Computed values

| Crystal | System | Method | Remark | Result |
|---|---|---|---|---|
| 1,2,4-triazole adsorbed on Si(100)-(2×1), with one OH and one H on each dimer, and every OH on the same side of the row | coverage 0.85 per nm², intact | r2SCAN+rVV10 | - | substrate deformation energy E_def,sub 0.16 eV; E_def(adsorbate) 0.03 eV; adsorbate-surface interaction energy relative to the deformed fragments -1.02 eV; adsorption energy contribution from nonlocal vdW correlation -0.20 eV |
| TaCl5 on AlN(0001) with the top Al atoms 75% NH2- and 25% NH3-covered | coverage 1.00 × 10¹⁴ cm⁻², molecular state | r2SCAN+rVV10 | the slab has an unscreened polarization field | substrate deformation energy E_def,sub 0.22 eV; E_def(adsorbate) 0.35 eV; adsorbate-surface interaction energy relative to the deformed fragments -1.24 eV; adsorption energy contribution from nonlocal vdW correlation -0.48 eV; ΔZPE_ads 0.02 eV; ω_max of the adsorbate (harmonic) 409 cm⁻¹ |
| C2H6 on hydroxylated m-HfO2 (-111) with 2.3 on-top OH, 2.3 bridging OH and 2.3 co-adsorbed H2O molecules per nm² | coverage 0.76 × 10¹⁴ cm⁻², molecular state | r2SCAN+rVV10 | - | substrate deformation energy E_def,sub 0.02 eV; E_def(adsorbate) 0.01 eV; adsorbate-surface interaction energy relative to the deformed fragments -0.42 eV; adsorption energy contribution from nonlocal vdW correlation -0.23 eV |
| Hf(MeCp)2Me(OMe) adsorbed on bare Ru(0001) | coverage 0.63 × 10¹⁴ cm⁻², molecular state | r2SCAN+rVV10 | partly dissociated, with a bond stretched by over 18%; at best metastable, as a reacted form is lower in r2SCAN+rVV10 | substrate deformation energy E_def,sub 0.16 eV; E_def(adsorbate) 1.74 eV; adsorbate-surface interaction energy relative to the deformed fragments -4.12 eV; adsorption energy contribution from nonlocal vdW correlation -1.13 eV |